r²SCAN+rVV10 gives BaCaGeO$_{4}$ [Pnma, no. 62] a D$_{calc}$ of 4.40 g/cm³, a decomposition energy (negative if stable) of 30 meV atom⁻¹ and a cohesive energy of 5.61 eV per atom.
rev-vdW-DF2 predicts that Ge3As2Te6 [C2/m] has a D$_{calc}$ of 6.11 g/cm³ and a DOS(E$_{F}$) of 0.072 per eV per atom. In the lab, Ge3As2Te6 (trigonal, R-3m) shows a density of 6.29 g/cm³ (X-ray density).